Simulation summary

AuRh₆Sc₅ [Immm, orthorhombic], 197Au nuclear gamma resonance (NGR) spectrum
functional: r2SCAN
ΔEQ(Au): 0.41 mm/s
Vzz at the Au nucleus: 3.70 ×10²¹ V/m²
gold electric field gradient (EFG) asymmetry parameter: 0.51

Bi₂AuPd₈ [Imm2, orthorhombic], 197Au nuclear gamma resonance (NGR) spectrum
functional: r2SCAN
ΔEQ(Au): -0.88 mm/s
Vzz at the Au nucleus: -7.53 ×10²¹ V/m²
gold electric field gradient (EFG) asymmetry parameter: 0.81

SnZn₈Au₂ [C2/m, monoclinic], 197Au nuclear gamma resonance (NGR) spectrum
functional: r2SCAN
ΔEQ(Au): -0.69 mm/s
Vzz at the Au nucleus: -6.39 ×10²¹ V/m²
gold electric field gradient (EFG) asymmetry parameter: 0.36

AuInSe2 [P-421m], 197Au Mössbauer spectrum
functional: r2SCAN+rVV10
ΔEQ(Au): -5.36 mm/s
Vzz at the Au nucleus: -49.6 ×10²¹ V/m²
gold electric field gradient (EFG) asymmetry parameter: 0.33